DFT results

* ordered Si0.5Ge0.5 [R3m], +2.4% (0001) biaxial strain, out-of-plane dimension fixed: PET-MAD-S 1.6 (machine-learned potential) total energy per atom referenced to zero strain 14.24 meV atom⁻¹, mean in-plane stress σ∥ (positive = tensile) 4.216 GPa
* ordered Sn0.75Ge0.25O [Cm], 4 GPa: HSE06@PBE calculated Eg (direct) 2.269 eV
* Sr3LaVO6 [C2/c]: r2SCAN meta-GGA calculated k-mesh bandgap (can be wider than the actual bandgap, values under 0.1 eV given as 0) 0.77 eV
* Ga3AlN4 [Amm2]: revTPSS hole effective mass (harmonic mean over directions) 0.455 m_e
* Mg3CdZn2O6 [P3m1]: r2SCAN meta-GGA ΔHf -2.14 eV per atom
* CdMn4S5 [R-3m], +1.5% (0001) biaxial strain, out-of-plane dimension fixed: PW91 D(E) averaged from about 0.2 eV below to about 0.2 eV above EF 0.452 states/eV per atom, spin polarisation near the Fermi level -4.13 %, largest atomic spin magnetic moment 4.316 μB
* MnFe2 [Cmmm], +1% (001) biaxial strain: DFT (PBE) net magnetic moment μ 1.77 μB/atom
* LiPt2CuO6 [R32]: DFT (PBE) ΔHf -0.66 eV per atom